DFT results

[AM05] In4Al4N2As3P3 [#8] (remark: doubtful: it includes the strain energy of another functional's geometry): In2Al2NAs3–In2Al2NP3 mixing energy (Amm2 endmembers as reference) = 6.479 meV atom⁻¹
[HSE06] Mg2PtAg2Pd [#6]: calculated Eg = 0.00 eV
[PET-OMat-S (machine-learned potential)] (1 1 0) Ir4Ni5 surface [#139], thickness t = 11.0 Å: surface energy γ = 2.50 J/m2
[PET-MAD-S 1.6 (machine-learned potential)] Ir3Pd5 [#65]: V/N = 14.6 Å³ per atom